ZrSiO4 (I41/amd), interstitial Ta | DD-RSH-CAM (remark: this charge state isn't settled) | minimum Ta–O interatomic distance in charge state -2 2.17 Å | minimum Ta–O interatomic distance in charge state -3 2.17 Å | minimum Ta–O interatomic distance in charge state -5 2.20 Å